How well do first-principles methods describe Bi12ZnO20 sillenite?

Band gap: calculated: r²SCAN+rVV10 0.00 eV; HSE06 0.00 eV; r2SCAN 0.00 eV | lab: 2.69 eV